{"formula": "Ti2Ta2GeSi", "sg": "P4mm", "xc": "PBEsol", "formation energy [eV atom⁻¹]": -0.6}
{"formula": "WIrCo2", "sg": "Amm2", "xc": "r2SCAN", "mean atomic volume [Å³ per atom]": 13}